Computed values

[WC] cubic TiAl3N4 (Pm-3m): density of states within about 0.2 eV of the Fermi energy = 0.170 states/eV per atom
[PBEsol] orthorhombic LaZn2GaAl (Imm2): density of states within about 0.2 eV of the Fermi energy = 0.290 states/eV per atom
[r2SCAN] Ca2MgPt4Ge3 (P-4m2), -2% biaxial strain in the (110) plane: density of states within about 0.2 eV of the Fermi energy = 0.469 states/eV per atom, average of the two in-plane principal stresses (tension taken as positive) = -0.432 GPa
[WC] rhombohedral InBiS2 (R-3m), +0.8% (0001) biaxial strain: density of states within about 0.2 eV of the Fermi energy = 0.145 states/eV per atom, ΔE vs. the undeformed cell = 1.168 meV atom⁻¹, average of the two in-plane principal stresses (tension taken as positive) = 0.890 GPa